With PBEsol, we obtain for a (110) film of YPd2Sn (about 7 Å thick, with Ni for the outermost Pd) a work function of 3.5 eV.
With HSE06, we obtain for Lu substituting for Ba in Ruddlesden-Popper Ba2ZrO4 (I4/mmm) (1 in 10) (remark: doubtful: it includes the strain energy of another functional's geometry) a substitution energy of 1.4 eV.
Calculations on an isolated sheet of In₃GaTeSe₃ (Pm, No. 6) (1-layer slab) with rev-vdW-DF2 yield a formation energy of -0.4 eV per atom.
With r²SCAN+D3(BJ), we obtain for YAuSi (P63mc) a density of states within about 0.4 eV of the Fermi level of 0.381 states/eV per atom.
With r2SCAN, we obtain for a (101̄1) slab of Rh₄NiSi₂ (R3̄m, No. 166) (10.3 Å thick film) (remark: doubtful: the reference from which the result counts may be unsound) a surface energy of 2.2 J/m².
With HSE06, we obtain for a (100) slab of SrNiSiN (P4/nmm, No. 129) (3.7 Å thick film) (remark: doubtful: it includes the strain energy of another functional's geometry) a surface energy of 1.2 J/m².
Calculations on a (100) slab of NbNiSi₂ (P4/nmm, No. 129) (7.1 Å thick film) with HISS yield a calculated band gap of 0.0 eV.
Calculations on a neutral Y vacancy in CaYNi2As2 (P63/mmc) (36-atom cell, from the pure elements) with HSE06 (remark: doubtful: it includes the strain energy of another functional's geometry) yield a formation energy of 5.5 eV.